Computed values

Compound & Method & Remark & Segregation energy from the energetically most favorable site in bulk gold (negative if exothermic) [eV] \\
\hline
H diffusion along the Σ11 (113)[1$\bar{1}$0] symmetric tilt grain boundary in fcc Au & RPBE & the same calculation in r2SCAN missed its lab check & -0.21 \\